non-crystalline InGaZnO₄, In atom (bonded to 5 O; 2.71 Å from the defect) at interstitial H (charge -1; as H on metal; nearest metals Ga at 1.6 Å, In at 2.1 Å, In at 2.7 Å, Zn at 3.3 Å and In at 3.4 Å)
functional: HSE06 on r2SCAN geometries
remark: such values missed their lab check, which had only other elements; a learned potential made the glass; usually not the lowest form at this charge
C_Q(¹¹⁵In): 422 MHz

ion-pair production in the gas phase (e + RhO(OH) → Rh(OH)⁺ + O⁻ + e)
functional: ωB97M-V//ωB97X-D3(BJ)
remark: not checked against measurements; unsure, as CCSD(T) disagrees; a ground state's spin is unsure
thermodynamic threshold energy at 0 K: 10.81 eV

methylated a-SiO₂ representing SiOCH, with surface densities of 2.8 nm⁻² for Si-CH₃ and 1.4 nm⁻² for OH, reaction O-H* + Ru(EtCp)2 → O-Ru(EtCp)* + EtCpH (Ru(EtCp)2 = bis(ethylcyclopentadienyl)ruthenium) at a full inhibitor layer of 1,3-dimethylimidazol-2-ylidene (bound by IMe + H* → C5H9N2*; 0.7 per nm²), 1.45 nm² supercell, gas pressure 10 Pa
functional: transition-state theory on rev-vdW-DF2//r2SCAN+rVV10
remark: not checked against measurements; one patch of a glass that a learned potential made; the slab may have a lower form; with estimated vibrations
log10 of net reaction events per site per second at 150 °C, disregarding competing reactions: -19.5
log10 of net reaction events per site per second at 250 °C, disregarding competing reactions: -15.1
log10 of net reaction events per site per second at 350 °C, disregarding competing reactions: -12.5

gaseous MoCl2(NCMe)2⁻, quartet, anion of: bis(acetonitrile)dichloromolybdenum
functional: B2GP-PLYP-D3(BJ)//ωB97X-D3(BJ)
remark: the doublet is spin-contaminated, so the true gap may differ much; a ground state's spin is unsure; the ion is at best metastable
electronic energy difference E(doublet) − E(quartet): 0.59 eV

RuSb in Pnma, #62, crystal structure from r2SCAN, cell edges b, a, c in order of increasing length
functional: r2SCAN with spin–orbit coupling + Boltzmann transport with a constant mean free path
remark: the same calculation in r2SCAN missed its lab check
apparent carrier density 1/(e·abs(⟨R_H⟩)) at 295 K: 4.08 ×10²² cm⁻³
Hall mobility at 295 K divided by the mean free path in nm: 1.21 cm²/(V s)

amorphous multicomponent oxide with In, Ga and Zn cations in a mole ratio of 1:1:2, O atom (bonded to 1 In and 2 Ga; 3.20 Å from the defect) at an O vacancy (charge 0; the missing O was bonded to 1 In, 1 Ga and 2 Zn; nearest metals Zn at 1.8 Å, Ga at 2.1 Å, In at 2.5 Å, Zn at 2.6 Å and Zn at 2.9 Å)
functional: r2SCAN meta-GGA
remark: not checked against measurements; a learned potential made the glass; with the core hole its sign may differ
initial-state O 1s core-level binding energy shift relative to the O average in the defect-free film: 0.33 eV
O 1s binding energy shift in the initial-state approximation, relative to the same atom without the defect: -0.46 eV

the gas-phase dissociative electron attachment e⁻ + Al(iBu) → Al⁻ + iBu
functional: ωB97M-V//ωB97X-D3(BJ)
remark: not checked against measurements
thermodynamic threshold energy at 0 K: 2.55 eV

gaseous GeEt
functional: PBE0-D3(BJ)
μ: 0.91 D
HOMO energy level: -4.78 eV
calculated HOMO-LUMO energy gap: 2.13 eV
ZPE correction to the electronic energy: 164.5 kJ mol⁻¹
molar entropy under standard conditions of pressure, 298 K: 305 J/(mol K)
strongest IR band position (harmonic): 3031 cm-1

cyclo[CH(SiI2)CHCHCHCH] adsorbed on Ni/Si-terminated NiSi(010) (axes b < a < c)
functional: rev-vdW-DF2
remark: a bond is so stretched that an adsorbate may be little more than its pieces
r_max(C–C), adsorbate-internal bonds: 1.55 Å

Sc₃TlB in Pm3̄m, #221, r²SCAN geometry
functional: LAK
ballistic conductance per unit area across the (001) plane: 0.416 ×10¹⁵ S/m²
ballistic conductance per unit area across the (110) plane: 0.396 ×10¹⁵ S/m²
ballistic conductance per unit area across the (111) plane: 0.391 ×10¹⁵ S/m²

Ti(N(CH3)2)4 adsorbed on Al-terminated γ-TiAl(110)
functional: r2SCAN+rVV10//rev-vdW-DF2
remark: the same calculation in rev-vdW-DF2 missed its lab check on binding energies; the slab's lower magnetic state isn't used
adsorption free energy in the harmonic approximation at 200 °C and 10 Pa: 0.11 eV
adsorption free energy in the harmonic approximation at 300 °C and 10 Pa: 0.48 eV
adsorption free energy in the harmonic approximation at 400 °C and 10 Pa: 0.85 eV

baddeleyite (ZrO₂), Cd_{Zr} center, minimum-energy configuration at every charge state
functional: HSE06 hybrid DFT
remark: not checked against measurements
relaxation volume ΔV_rel of the 0 charge state: 6.8 Å^3
rate of change of formation energy with (001) in-plane biaxial tensile strain at charge 0: -164 meV/%
strain coefficient of the formation energy for uniaxial stress along [100], tension positive, charge state q = 0: -73 meV/%

isolated system of one neutral bromine atom and one neutral rhenium atom, collision treated classically, repulsive wall only, lowest state found, as a function of relative translational energy
functional: scalar-relativistic ωB97M-V
remark: not checked against measurements
transport cross section at 100 eV: 4.91 Å²
transport cross section at 300 eV: 3.17 Å²
transport cross section at 1000 eV: 1.78 Å²
transport cross section at 3000 eV: 0.990 Å²

reaction Ru(tmm)* + O* → Ru* + CH2C(CH2)CH2O* on Ru(10-11), tmm: trimethylenemethane
functional: harmonic transition-state theory on optB88-vdW//rev-vdW-DF2
remark: the same calculation in rev-vdW-DF2 missed its lab check on barriers; the saddle is only one stage's, and another may be higher; DFT didn't follow the whole path
log10 k_fwd (s⁻¹ per site, unit coverages) at 200 °C: -8.4
log10 k_fwd (s⁻¹ per site, unit coverages) at 300 °C: -4.6
log10 k_fwd (s⁻¹ per site, unit coverages) at 400 °C: -1.9
log10 of the reverse reaction rate per site in s⁻¹ at unit coverages and 300 °C: 4.8

Mo in Im-3m, Mn on Mo's site at the top of the slip by 1/2[11-1] on (112)
functional: r2SCAN meta-GGA
net atomic charge of Mn from Bader analysis, site nearest the fault plane: 0.20 e
d_NN(Mn), site closest to fault plane: 2.674 Å
net atomic charge of Mn from Bader analysis, far from the fault: 0.25 e
distance between Mn and its closest neighboring atom, far from the fault: 2.743 Å
defect relaxation volume away from the fault, in the bulk-like region: -1.7 Å^3

clean TiN(100) surface, bis(cyclopentadienyl)ruthenium adsorbed on a full inhibitor layer of bis(dimethylamino)dimethylsilane (bound by SiMe2(NMe2)2 → SiC4H12N* + C2H6N*; 1.1 per nm²), 1.78 nm² supercell
functional: optB88-vdW//r2SCAN+rVV10
remark: not checked against measurements; its electronic state is in doubt
E_ads of the molecule (negative = bound): -0.73 eV

alpha-Al₂O₃ in R3̄c, #167, La_{Al} center, charge +2, spin 1, about C1 symmetry, nucleus: O with 3 Al at 1.88 to 2.00 Å and 1 O at 2.12 Å, with the most spin, mean of 2 alike
functional: PBEsol on HSE06 geometries
¹⁷O isotropic hyperfine coupling constant: -15.8 MHz
¹⁷O dipolar hyperfine coupling T (A∥ = a_iso + 2T): -33.0 MHz
e²qQ/h for ¹⁷O: -5.93 MHz
spin-up minus spin-down electron count in the atom's Voronoi cell: 0.411 electrons

unmodified cobalt (0001), ordered monolayer of the phosphonic acid C2H7O3P (R-PO(OH)2 → RPO3H* + ½ H2, R = ethyl), molecular coverage 3.81 nm⁻², 1 per periodic cell
functional: optB88-vdW on rev-vdW-DF2 geometries
remark: not checked against measurements; noisy by about 0.05 eV
work function Φ of the uncoated substrate: 5.23 eV

HfO₂:Ba (Pca2₁, 3.12% cation-site substitution, 1.56% of O sites vacant for charge balance), uniform cation-plane-crossing switching path through Pbcm (oxygen crosses), (001) film, ε_biax = -1%, one quasirandom Hf₃₁BaO₆₃ cell
functional: HSE06 on r2SCAN+rVV10 geometries
remark: not checked against measurements
ferroelectric switching energy barrier: 173.7 meV per formula unit

CH3CH2CHC adsorbed on Si-terminated ZrSi2(021) (axes c < a < b)
functional: RPBE//rev-vdW-DF2
remark: the same calculation in rev-vdW-DF2 missed its lab check
formation energy (reference species: CH₄(g), H₂(g)): 4.43 eV

reaction Ta(N(CH3)2)2(NH2)* → Ta(N(CH3)2)(NH2)* + N(CH3)2* on N-terminated ε-TaN(10-11)
functional: RPBE//rev-vdW-DF2
reaction barrier measured from the adsorbed reactant: 0.57 eV

amorphous HfO₂ with 6.7×10¹⁴ OH/cm², reaction OH* + Si(nBu)(OH)3 → C4H11O3Si* + H2O (Si(nBu)(OH)3 = butyltrihydroxysilane), 1.19 nm² supercell
functional: r2SCAN+rVV10
remark: one patch of a glass that a learned potential made
H–O separation at the saddle point for the bond that forms: 1.37 Å
Hf–O separation at the saddle point for the bond that forms: 2.26 Å
d_TS(O–H) of the bond cleaved in the reaction: 1.09 Å
d_TS(Hf–O) of the bond cleaved in the reaction: 2.25 Å
TS imaginary frequency (lower bound): 264 cm-1
ΔZPE‡ relative to the separated reactants: -0.01 eV

wurtzite GaN in P63mc, interstitial O, neutral
functional: r2SCAN meta-GGA
remark: rough, as an atom is too loosely held to be harmonic
on-site spring constant k_min of oxygen in the most compliant direction: 2.0 eV/Å²
on-site IFC of O (intermediate axis): 17.9 eV/Å²
O self-force constant along the stiffest principal axis: 40.9 eV/Å²

amorphous In-Ga-Zn oxide (In:Ga:Zn = 1:3:2), H atom (neighbours Ga at 1.80 Å (which has 4 O), In at 2.04 Å (5 O), In at 2.25 Å (4 O); nearest O at 2.38 and 2.40 Å) at an O vacancy holding one H (charge +1; as H on metal; the missing O was bonded to 2 In and 1 Ga; nearest metals Ga at 1.8 Å, In at 2.1 Å, In at 2.2 Å, Ga at 3.1 Å and Ga at 3.2 Å)
functional: HSE06 on r2SCAN geometries
remark: such values missed their lab check, which had only other elements; a learned potential made the glass
²H quadrupole coupling constant C_Q: -0.033 MHz
electric field gradient asymmetry parameter: 0.54